Computed values

rhombohedral V$_3$WTe$_7$Se (#160) | r²SCAN+rVV10 | enthalpy of formation -0.38 eV per atom
tetragonal Zr$_4$IrAl (#97) | DFT-r2SCAN | enthalpy of formation -0.52 eV per atom
orthorhombic Ca$_2$CoPdO$_5$ (#36) | r²SCAN+U | enthalpy of formation -1.98 eV per atom
hexagonal Ca$_7$Mg$_6$Si$_{14}$ (#191) | DFT-r2SCAN | enthalpy of formation -0.34 eV per atom